Computed values

| Crystal | Symmetry | Theory | V/N [Å³ per atom] |
|---|---|---|---|
| AuAg<sub>2</sub>Zn | I-4m2, tetragonal | HSE06 | 16.8 |